DFT results

Q: What does DFT (r2SCAN) give for a sheet of MoSeTe (P63mc) (4 layers) (remark: doubtful)?
A: The workfunction is 3.38 eV.